Computed values

Crystal & Space group & System & Theory & Remark & Result \\
\hline
silicon ditelluride & I4/mcm, #140 & at 1.5 GPa & WC & - & density of states N(E) averaged over approximately E$_{F}$ ± 0.2 eV 0.490 states/eV per atom \\
LaRhIn$_{4}$Si$_{2}$ & P4/mmm, #123 & - & GGA-PBEsol & - & density of states N(E) averaged over approximately E$_{F}$ ± 0.2 eV 0.320 states/eV per atom; shear modulus (VRH average) 29.15 GPa; aggregate Young's modulus Y (VRH) 78.49 GPa; elastic tensor component C$_{11}$ 112.9 GPa; elastic tensor component C$_{12}$ 71.65 GPa; elastic tensor component C$_{13}$ 67.38 GPa \\
Hg$_{5}$S$_{2}$Se$_{2}$Te & C2/m, #12 & on the lattice of Pb5S2Se2Te & HSE & doubtful: a control may not isolate what it is meant to, or may not be quite as described & density of states N(E) averaged over approximately E$_{F}$ ± 0.2 eV 0.080 states/eV per atom \\
WPt$_{4}$Ag$_{3}$ & I4/mmm, #139 & - & GGA-PBEsol & - & density of states N(E) averaged over approximately E$_{F}$ ± 0.2 eV 0.564 states/eV per atom; shear modulus (VRH average) 74.32 GPa; aggregate Young's modulus Y (VRH) 198.9 GPa; elastic tensor component C$_{11}$ 273.4 GPa; elastic tensor component C$_{12}$ 170.8 GPa; elastic tensor component C$_{13}$ 173.6 GPa \\